Simulation summary

CrVO3 (R-3, #148), u: Cr 0 V 0; r²SCAN+U with 0 eV on Cr and 0 eV on V; overpotential for water oxidation to O₂ 0.86 V; free energy change from *OH to *O 0.96 eV; OH adsorption free energy -0.05 eV